{"formula": "single interstitial Y atom in a-ZrO₂", "case": "charge +3, mean over cells' lowest sites", "xc": "r²SCAN", "remark": "this method missed its lab check; a learned potential made the glass", "distance from Y to its nearest atom [Å]": 2.20}
{"formula": "Ir", "sg": "Fm-3m", "case": "Y on Ir's site at the 1/2⟨110⟩ edge dislocation, Burgers vector 1/2⟨110⟩, line along ⟨112⟩, glide plane (111), one defect per 9.4 Å of line", "xc": "PBEsol", "distance from Y to its nearest atom (at the core) [Å]": 2.89, "Löwdin charge of Y (at the core) [e]": -0.12, "distance of its best site from the core's centre [Å]": 3.0, "excess Voronoi volume of its best site in the clean core [%]": 5.1}